First-principles data

HSE06-D3(BJ)//r2SCAN+rVV10 run on H-terminated Si(100)-(2×1) with one H per dimer atom, reaction Si-H* + BCl3 → Si-Cl* + BHCl2 (ligand's swap with surface hydrogen), 1.18 nm² surface cell (remark: its k-points omit Γ, so the gap may be too wide) finished: lowest unoccupied energy level of the product slab with respect to vacuum, without any gaseous by-product = -3.61 eV
r2SCAN on r2SCAN+rVV10 geometries run on W(110) with one threefold-site O atom per two top-layer W atoms (2×1 periodicity), surface W atom (bonded to O and 10 W, and to Zn of the adsorbate; 1.2 Å below the adsorbate-free surface's top heavy atom; one of 2 alike) beside the adsorbed product of the step ZnEt2 → ZnEt* + Et*, adsorbed at a surface density of 0.88 × 10¹⁴ per cm² (remark: the product may have lower forms) finished: net Bader charge of the tungsten atom in the ground state = 0.33 e, W Bader charge (core-hole state, incl. hole charge) = -0.24 e, max–min spread in initial-state W 4f7/2 chemical shifts among like atoms = 0.09 eV